DFT results

parallel bilayer of Bi2Se3 with its upper layer shifted 5/12 of the cell's long diagonal from AbCaB BcAbC stacking, sites lettered from the bottom, anions in capitals, AbCaB CaBcA is at 1/3
functional: r2SCAN+rVV10
remark: not checked against measurements
energy relative to AbCaB CaBcA stacking: 18.32 meV per unit cell
interlayer spacing between the facing atomic planes: 2.940 Å